Calculated properties

When an O atom (neighbours Zn at 1.87 Å (which has 4 O), Zn at 1.92 Å (4 O), Zn at 1.94 Å (4 O), Zn at 2.14 Å (5 O); 2.47 Å from the defect) at interstitial H (charge -1; as H on metal; nearest metals Zn at 1.7 Å, Zn at 1.7 Å, Zn at 2.6 Å, Zn at 2.8 Å and Zn at 3.3 Å) in amorphous InGaZnO4 is calculated with HSE06 ΔSCF on r2SCAN geometries (remark: not checked against measurements; a learned potential made the glass; usually not the lowest form at this charge; includes a lasting rearrangement of the glass; without the cell's charged background, about 0.2 eV higher per unit of positive charge), the ΔBE(O 1s) relative to the O mean in the defect-free film is -0.73 eV.